Simulation summary

| Compound | Symmetry | Functional | Remark | Result |
|---|---|---|---|---|
| tetragonal CoRhBaSb2 | #119 | LDA | doubtful: it includes the strain energy of another functional's geometry | E_f -0.5 eV atom⁻¹ |
| hexagonal AlHf4SiC2 | #187 | MACE-MPA-0 (machine-learned potential) | - | average volume per atom 16 Å³/atom |
| cubic GaAuYCd | #216 | PBEsol | - | wavenumber of the lowest-lying optical phonon at the Brillouin zone centre (negative if imaginary) 92.95 cm-1 |
| trigonal ZnMg2As2 | #156 | PBEsol | without LO-TO splitting | highest phonon wavenumber at q = 0 (without LO–TO splitting) 302 cm-1 |
| hexagonal ZnTa4GeC2 | #187 | HSE06 | doubtful: it includes the strain energy of another functional's geometry | E_f -0.5 eV atom⁻¹ |
| trigonal Sr3OSe2 | #164 | r²SCAN | - | average volume per atom 26 Å³/atom |
| tetragonal InAuCa2 | #123 | PET-MAD-S 1.6 (machine-learned potential) | - | wavenumber of the lowest-lying optical phonon at the Brillouin zone centre (negative if imaginary) 65.30 cm-1 |
| monoclinic ordered Hf0.5Zr0.5Ge | #6 | rev-vdW-DF2 | - | mean density of states in a window of roughly ±0.4 eV centred on E_F 0.369 states/eV per atom |